Calculated properties

## gaseous WF5(SH), name: pentafluoro(sulfanyl)tungsten
ωB97M-V//ωB97X-D3(BJ) results
S 3p component of the MO emptied upon vertical ionization: 80 %
F 2p component of the MO emptied upon vertical ionization: 9 %
W 5d component of the MO emptied upon vertical ionization: 9 %
RMS radius of the vertically ionized orbital: 1.5 Å

## gaseous AsCl2(SH), name: dichloro(sulfanyl)arsine
ωB97M-V//ωB97X-D3(BJ) results
S 3p component of the MO emptied upon vertical ionization: 62 %
Cl 3p component of the MO emptied upon vertical ionization: 18 %
As 4p component of the MO emptied upon vertical ionization: 11 %
As 4s component of the MO emptied upon vertical ionization: 7 %
RMS radius of the vertically ionized orbital: 2.0 Å

## gaseous SnS, name: tin monosulfide
ωB97M-V//ωB97X-D3(BJ) results
S 3p component of the MO emptied upon vertical ionization: 78 %
Sn 5p component of the MO emptied upon vertical ionization: 20 %
RMS radius of the vertically ionized orbital: 1.5 Å

## gaseous SI2, name: sulfur diiodide
ωB97M-V//ωB97X-D3(BJ) results
S 3p component of the MO emptied upon vertical ionization: 50 %
I 5p component of the MO emptied upon vertical ionization: 49 %
RMS radius of the vertically ionized orbital: 2.1 Å

## gaseous S2F2, name: disulfur difluoride
ωB97M-V//ωB97X-D3(BJ) results
S 3p component of the MO emptied upon vertical ionization: 74 %
F 2p component of the MO emptied upon vertical ionization: 19 %
RMS radius of the vertically ionized orbital: 1.6 Å

## gaseous GeH3(SMe), name: (methanethiolato)germane
ωB97M-V//ωB97X-D3(BJ) results
S 3p component of the MO emptied upon vertical ionization: 87 %
H 1s component of the MO emptied upon vertical ionization: 12 %
RMS radius of the vertically ionized orbital: 1.6 Å

## gaseous GeS, name: germanium monosulfide
ωB97M-V//ωB97X-D3(BJ) results
S 3p component of the MO emptied upon vertical ionization: 76 %
Ge 4p component of the MO emptied upon vertical ionization: 22 %
RMS radius of the vertically ionized orbital: 1.4 Å

## gaseous MoOS2, name: oxodisulfidomolybdenum
ωB97M-V//ωB97X-D3(BJ) results
S 3p component of the MO emptied upon vertical ionization: 96 %
RMS radius of the vertically ionized orbital: 2.1 Å

## gaseous P(SH)3, name: tris(sulfanyl)phosphine
ωB97M-V//ωB97X-D3(BJ) results
S 3p component of the MO emptied upon vertical ionization: 68 %
P 3p component of the MO emptied upon vertical ionization: 22 %
P 3s component of the MO emptied upon vertical ionization: 9 %
RMS radius of the vertically ionized orbital: 2.1 Å

## gaseous As(SH)3, name: tris(sulfanyl)arsine
ωB97M-V//ωB97X-D3(BJ) results
S 3p component of the MO emptied upon vertical ionization: 74 %
As 4p component of the MO emptied upon vertical ionization: 17 %
As 4s component of the MO emptied upon vertical ionization: 8 %
RMS radius of the vertically ionized orbital: 2.2 Å

## gaseous HCS, name: thioformyl radical
ωB97M-V//ωB97X-D3(BJ) results
S 3p component of the MO emptied upon vertical ionization: 46 %
C 2p component of the MO emptied upon vertical ionization: 41 %
C 2s component of the MO emptied upon vertical ionization: 7 %
RMS radius of the vertically ionized orbital: 1.6 Å

## gaseous Et2S, name: diethyl sulfide
ωB97M-V//ωB97X-D3(BJ) results
S 3p component of the MO emptied upon vertical ionization: 87 %
H 1s component of the MO emptied upon vertical ionization: 6 %
C 2p component of the MO emptied upon vertical ionization: 5 %
RMS radius of the vertically ionized orbital: 1.5 Å